PET-OMAD-S (machine-learned potential) predicts that NaZn3 [Pm-3m] (remark: without LO-TO splitting) has a highest optical phonon frequency at Γ of 235 cm^-1.